Computed values

Formula; Space group; Case; Theory; Remark; Near-Fermi-level density of states (DOS, window half-width ≈ 0.4 eV) [states/eV per atom]
4Hb-TaSe₂; P6₃/mmc; point defect Bi_Ta (site 1 of 2), 1-in-16 replacement; DFT (r2SCAN); doubtful: the cells may differ in a second way, such as a distortion that only some of them made, so their differences needn't come from the stated change; 0.462
barium gold zinc silicide (BaAuZn₂Si); I4mm; point defect Al_Zn, 1-in-10 replacement; hybrid DFT (HSE06); -; 0.314